DFT results

HISS gives the (0 0 1) face of hafnium monoboride (No. 63) (8.0 Å slab) a density of states N(E) averaged over approximately EF ± 0.2 eV of 0.293 states/eV per atom. HSE06 hybrid DFT predicts that La6GaSn2 (No. 189) has a density of states N(E) averaged over approximately EF ± 0.2 eV of 0.835 states/eV per atom. r2SCAN meta-GGA predicts that Cr2ZnC (No. 166) has a density of states N(E) averaged over approximately EF ± 0.2 eV of 0.890 states/eV per atom and an average Fermi velocity of 2.666 10⁵ m/s. r2SCAN meta-GGA predicts that a (11-20) film of Y2PtTe (about 10 Å thick (on the ordered crystal's own axes), with Pd for the outermost Pt) has a density of states N(E) averaged over approximately EF ± 0.2 eV of 0.545 states/eV per atom. WC gives the (100) surface of Ag8Cu (C2/m) (8.7 Å film) (remark: doubtful) a density of states N(E) averaged over approximately EF ± 0.2 eV of 0.301 states/eV per atom. OFR2 predicts that Ta2WGe3Si3 (No. 5) has a density of states N(E) averaged over approximately EF ± 0.2 eV of 0.259 states/eV per atom. DFT-LDA gives Ir4Rh4Ni (No. 139) a density of states N(E) averaged over approximately EF ± 0.2 eV of 1.258 states/eV per atom. HSE06 hybrid DFT gives AuAg2S2 (No. 139) a density of states N(E) averaged over approximately EF ± 0.2 eV of 0.180 states/eV per atom. rVV10 predicts that a 2D slab of Mo2VSe6 (No. 8) (2 layers thick) has a density of states N(E) averaged over approximately EF ± 0.2 eV of 0.317 states/eV per atom, a spin polarization around the Fermi energy of -22.50 % and a max. atomic spin moment ms of 0.588 Bohr magnetons. HSEsol predicts that the (1 0 0) face of SrAg5In (No. 119) (10.8 Å slab) (remark: doubtful) has a density of states N(E) averaged over approximately EF ± 0.2 eV of 0.276 states/eV per atom. r2SCAN meta-GGA predicts that the (1 0 0) face of Ba4LaO5 (No. 79) (8.5 Å slab) has a density of states N(E) averaged over approximately EF ± 0.2 eV of 0.208 states/eV per atom. r2SCAN+rVV10 predicts that the (11-20) face of Co3Zn (No. 187) (7.5 Å slab) has a density of states N(E) averaged over approximately EF ± 0.2 eV of 0.687 states/eV per atom and a max. atomic spin moment ms of 2.096 Bohr magnetons. BLYP predicts that La6RhSn2 (No. 189) has a density of states N(E) averaged over approximately EF ± 0.2 eV of 1.421 states/eV per atom. DFT-LDA gives the (010) surface of ZnAl3 (C2/m) (8.4 Å film) a density of states N(E) averaged over approximately EF ± 0.2 eV of 0.419 states/eV per atom. r2SCAN meta-GGA predicts that the (11-20) face of SrZnSi (No. 194) (6.4 Å slab) has a density of states N(E) averaged over approximately EF ± 0.2 eV of 0.361 states/eV per atom. HSE12s predicts that the (11-20) face of LaPdCuGa (No. 160) (4.3 Å slab) has a density of states N(E) averaged over approximately EF ± 0.2 eV of 0.719 states/eV per atom. r2SCAN meta-GGA gives a film with its surfaces parallel to the (100) planes of YbCu2Si2 (with a thickness of about 8 Å) a density of states N(E) averaged over approximately EF ± 0.2 eV of 0.335 states/eV per atom. HSE12s predicts that Fe3Co2Pt4Ni (No. 25) has a density of states N(E) averaged over approximately EF ± 0.2 eV of 0.297 states/eV per atom, a spin polarization around the Fermi energy of -34.61 % and a max. atomic spin moment ms of 3.736 Bohr magnetons. r2SCAN meta-GGA gives a film with its surfaces parallel to the (001) planes of TaPt2 (thickness ≈ 8 Å, indexed as {11-20} in the underlying hexagonal cell, Al substituted for the outermost Ta) a density of states N(E) averaged over approximately EF ± 0.2 eV of 0.541 states/eV per atom. DFT (PBEsol) gives Ti2VGe2 (No. 127) a density of states N(E) averaged over approximately EF ± 0.2 eV of 0.573 states/eV per atom, a G_Hill of 96.67 GPa, a Hill-averaged Young's modulus of 240.5 GPa, an elastic stiffness constant C11 of 276.8 GPa, an elastic stiffness constant C12 of 118.0 GPa and an elastic stiffness constant C13 of 105.0 GPa. r2SCAN meta-GGA gives a film with its surfaces parallel to the (110) planes of PtCuAl (≈8 Å thick, Cu → Ag substitution at the outermost Cu sites) a density of states N(E) averaged over approximately EF ± 0.2 eV of 0.404 states/eV per atom. DFT (PBEsol) gives the (11-20) face of ordered CrW0.5Mo0.5N2 (No. 187) (4.2 Å slab) a density of states N(E) averaged over approximately EF ± 0.2 eV of 0.741 states/eV per atom. DFT (PBEsol) predicts that a (10-11) film of CoNi2Al2 (about 9 Å thick (on the ordered crystal's own axes)) has a density of states N(E) averaged over approximately EF ± 0.2 eV of 0.951 states/eV per atom and a max. atomic spin moment ms of 0.230 Bohr magnetons. r2SCAN meta-GGA predicts that the (100) surface of Pt3In (I4/mmm) (8.1 Å film) has a density of states N(E) averaged over approximately EF ± 0.2 eV of 0.754 states/eV per atom.